Q: What does optB88-vdW give for a nanosheet of monoclinic WMo4S10 [Cm] (1-layer slab)?
A: The hole mass (harmonic mean over directions) is 2.480 m_e.